{"formula": "La6InBi", "sg": "P4/mmm, #123", "xc": "DFT (r2SCAN)", "remark": "metallic, and in good metals electrons carry most of the heat", "bulk over shear modulus": 1.86, "longitudinal sound speed [km/s]": 3.08, "transverse sound speed [km/s]": 1.72, "mean sound speed [km/s]": 1.91, "Debye temperature [K]": 178, "minimum lattice thermal conductivity [W/(m K)]": 0.35}
{"formula": "C12H12Fe2O8S2", "sg": "P-1, #2", "xc": "r2SCAN+rVV10", "electrons per atom (filled shells, O 2p)": 4.4, "band centre from the valence band top (filled shells, O 2p) [eV]": -5.69, "electrons per atom (filled shells, S 3p)": 4.2, "band centre from the valence band top (filled shells, S 3p) [eV]": -2.79}
{"formula": "U3Ni3Sb4", "sg": "I-43d, #220", "xc": "DFT (r2SCAN)", "sizes of spin moments (with spin-orbit coupling, U) [μB]": 1.89, "sizes of spin moments (with spin-orbit coupling, Ni) [μB]": 0.18, "net spin moment (with spin-orbit coupling) [μB per formula unit]": 5.68}
{"formula": "Zn3GaO4", "sg": "I-42m", "xc": "DFT (r2SCAN)", "mean Bader charge (Zn) [e]": 1.17, "mean Bader charge (Ga) [e]": 1.77, "mean Bader charge (O) [e]": -1.32}
{"formula": "Rb4TlLa3S8", "sg": "R-3m, #166", "xc": "r2SCAN+rVV10 shifted to the HSE06 gap", "refractive index at 589 nm (across c)": 2.50, "refractive index at 589 nm (along c)": 2.33}
{"formula": "KNbOBr4", "sg": "C2, #5", "xc": "r2SCAN+rVV10 shifted to the HSE06 gap", "refractive index at 589 nm (along b)": 2.04, "refractive index at 589 nm (nearly perpendicular to the ab plane)": 2.35, "refractive index at 589 nm (at 5° from a)": 2.42}
{"formula": "Mg7Pd2Ag", "sg": "P3m1, #156", "xc": "DFT (r2SCAN)", "resistivity times mean free path along worst axis [×10⁻¹⁶ Ω m²]": 14.1}
{"formula": "ScMg4Pt15", "sg": "P4/mmm, #123", "xc": "DFT (r2SCAN)", "resistivity times mean free path along worst axis [×10⁻¹⁶ Ω m²]": 13.3}
{"formula": "Sc3IrAl3Ge2", "sg": "P-62m, #189", "xc": "DFT (r2SCAN)", "wavelength (dip in reflectance) [nm]": 500, "reflectance (dip in reflectance) [%]": 46}
{"formula": "Nb4Mo11B20", "sg": "Immm, #71", "xc": "DFT (r2SCAN)", "colour CIELAB (L*)": 84, "colour CIELAB (a*)": 1, "colour CIELAB (b*)": 10, "colour CIELAB (C*)": 10}
{"formula": "IrPtCu2", "sg": "R-3m, #166", "case": "193Ir Mössbauer parameters", "xc": "DFT (r2SCAN)", "isomer shift against Ir metal (Ir) [mm/s]": 0.32}
{"formula": "C2H4Ba2F2O6S2", "sg": "P2_1/c, #14", "xc": "r2SCAN+rVV10", "electrons per atom (filled shells, O 2p)": 4.9, "band centre from the valence band top (filled shells, O 2p) [eV]": -2.43, "electrons per atom (filled shells, S 3p)": 1.5, "band centre from the valence band top (filled shells, S 3p) [eV]": -6.05, "electrons per atom (filled shells, F 2p)": 5.8, "band centre from the valence band top (filled shells, F 2p) [eV]": -1.83}